DFT results

formula; symmetry; method; remark; r2SCAN E_act for surface dissociation of NH3 (gas-phase initial state) [eV]
(210)-oriented VCoP surface; Pnma; DFT-r2SCAN; on (210), with the saddle 0.05 eV below the gas; 0.00